1. H2MnOCl2 (Pnma), (100) surface, 8.9 Å film: PBEsol+U (remark: doubtful: it includes the strain energy of another functional's geometry) surface energy σ 0.30 J m-2
2. RbCl2F (P4/mmm), (110) surface, 8.4 Å film: hybrid DFT (HSE06) surface energy σ 0.09 J m-2
3. CsHSe (R3m, No. 160), (112̄0) face, slab thickness = 8.4 Å: DFT (r2SCAN) surface energy σ 0.17 J m-2
4. RhSc₃ (Pnma, No. 62), (010) face, slab thickness = 8.4 Å: DFT (PBEsol) surface energy σ 1.39 J m-2
5. K5LiSb2 (R-3m), (11-20) surface, 11.9 Å film: DFT (r2SCAN) surface energy σ 0.29 J m-2
6. USbTe (P4/nmm, No. 129), (100) face, slab thickness = 4.2 Å: MACE-MPA-0 (machine-learned potential) surface energy σ 0.53 J m-2
7. Ga₂IrBa (P6₃/mmc, No. 194), (101̄0) face, slab thickness = 3.7 Å: hybrid DFT (HSE06) (remark: doubtful: it includes the strain energy of another functional's geometry) surface energy σ 1.01 J m-2
8. Y3AlN (Cmcm), (110) surface, 13.6 Å film: hybrid DFT (HSE06) (remark: doubtful: it includes the strain energy of another functional's geometry) surface energy σ 1.13 J m-2
9. Ta2AuAl (I4/mmm), (100) surface, 9.7 Å film: DFT (LDA) (remark: doubtful: it includes the strain energy of another functional's geometry) surface energy σ 2.51 J m-2
10. GaAgSc (Immm, No. 71), (100) face, slab thickness = 8.9 Å: DFT (PBEsol) surface energy σ 1.49 J m-2
11. orthorhombic molybdenum monoboride, (100) face, slab thickness = 7.8 Å: PET-OMat-S (machine-learned potential) surface energy σ 3.44 J m-2
12. AlAuSr₂ (R3m, No. 160), (112̄0) face, slab thickness = 9.0 Å: MS0 (remark: doubtful: it includes the strain energy of another functional's geometry) surface energy σ 0.65 J m-2
13. In₂Se (diindium selenide) (Cmcm, No. 63), (001) face, slab thickness = 15.0 Å: DFT (PBEsol) surface energy σ 0.24 J m-2
14. MoBaSbO₆ (P312, No. 149), (112̄0) face, slab thickness = 10.8 Å: PET-OMAD-S (machine-learned potential) surface energy σ 0.44 J m-2
15. Ti₂Ga₂O₇ (P2₁/c, No. 14), (010) face, slab thickness = 14.7 Å: DFT (r2SCAN) surface energy σ 1.06 J m-2
16. Pt2GeSi (Pmma), (100) surface, 7.3 Å film: r2SCAN+rVV10 (remark: doubtful: it includes the strain energy of another functional's geometry) surface energy σ 0.97 J m-2
17. AuPt (Cmmm, No. 65), (100) face, slab thickness = 8.3 Å: DFT (PBEsol) surface energy σ 2.13 J m-2
18. stannite Ag2CdGeSe4 (I-42m), (100) surface, 8.8 Å film: DFT (PBEsol) surface energy σ 0.55 J m-2
19. AlAuCa (P4/nmm, No. 129), (100) face, slab thickness = 10.7 Å: DFT (PBEsol) surface energy σ 1.03 J m-2
20. PdK₂S₂ (Immm, No. 71), (100) face, slab thickness = 10.8 Å: DFT (r2SCAN) surface energy σ 0.92 J m-2
21. Sn₂Ge₃C (Imm2, No. 44), (100) face, slab thickness = 9.7 Å: HISS (remark: doubtful: it includes the strain energy of another functional's geometry) surface energy σ 0.60 J m-2
22. Pt₅B₂ (C2/c, No. 15), (110) face, slab thickness = 9.0 Å: DFT (r2SCAN) surface energy σ 1.70 J m-2
23. Mn₂SrF₆ (P3̄1m, No. 162), (101̄1) face, slab thickness = 7.0 Å: DFT (r2SCAN) surface energy σ 0.47 J m-2
24. EuGa (C2/m), (001) surface, 5.2 Å film: DFT (r2SCAN) (remark: doubtful: it includes the strain energy of another functional's geometry) surface energy σ 0.68 J m-2
25. Sc2Ge2Se5 (Cm), (010) surface, 5.5 Å film: PET-OMat-S (machine-learned potential) surface energy σ 0.13 J m-2
26. SnWV (I4/mmm, No. 139), (101) face, slab thickness = 6.2 Å: r2SCAN+SOC (remark: doubtful: it includes the strain energy of another functional's geometry) surface energy σ 2.18 J m-2
27. Pt₂Mg₅Ba (Immm, No. 71), (010) face, slab thickness = 4.1 Å: DFT (PBEsol) surface energy σ 0.82 J m-2
28. Cs2NaCrF6 (Fm-3m), (110) surface, 6.1 Å film: DFT (PBEsol) surface energy σ 0.37 J m-2
29. GaZnIr₂ (P4/mmm, No. 123), (110) face, slab thickness = 12.7 Å: HISS (remark: doubtful: it includes the strain energy of another functional's geometry) surface energy σ 2.27 J m-2
30. HgGeSb2 (I-42d), (110) surface, 11.2 Å film: hybrid DFT (HSE06) (remark: doubtful: it includes the strain energy of another functional's geometry) surface energy σ 0.41 J m-2
31. Ir₅Ru₄V₄ (I4/m, No. 87), (101) face, slab thickness = 10.5 Å: r2SCAN+SOC (remark: doubtful: it includes the strain energy of another functional's geometry) surface energy σ 3.19 J m-2
32. Sc3InN4 (I4/mmm), (100) surface, 4.5 Å film: DFT (r2SCAN) surface energy σ 1.18 J m-2